Simulation summary

Compound & System & Functional & Remark & Carbon 1s ionisation energy referred to the adsorbate-free surface's vacuum level after calibration against a single measured line [eV] \\
\hline
hydroxylated α-cristobalite SiO$_2$(101) (single silanols, 4.9 OH/nm²) & C atom (in C2H7AlN; bonded to 2 H, C and Al) of the adsorbed product of the step O-AlEt2* + NH3 → O-AlEt(NH2)* + C2H6 (earlier: AlEt3 monomer binds at O-H and loses Et as C2H6), coverage 0.61 per nm² & PBEsol ΔSCF on r2SCAN+rVV10 geometries & its lab check passed, but had no case like this; the product may have lower forms & 289.11 \\